Simulation summary

| Compound | Case | Functional | Shortest distance from the molecule's C to the surface's Mo [Å] | Shortest distance from the molecule's Ru to the surface's Mo [Å] | Height of the precursor's Ru above the undisturbed layer's top heavy atom [Å] | Net Bader charge of the adsorbed molecule [e] |
|---|---|---|---|---|---|---|
| bare molybdenum(110) | bis(ethylcyclopentadienyl)ruthenium adsorbed on a full inhibitor layer of bis(dimethylamino)dimethylsilane (bound by SiMe2(NMe2)2 → SiC6H17N2* + ½ H2; 2.0 per nm²), less one molecule per cell,, 1.54 nm² supercell | r2SCAN+rVV10 | 2.21 | 2.45 | -2.6 | -1.70 |